We ran r2SCAN on GeSi2O6 (C2) and found that its density is 3.21 g/cc, its formation energy ΔE_cp relative to the most competing phases is 29 meV/atom and its energy of cohesion is 5.95 eV per atom.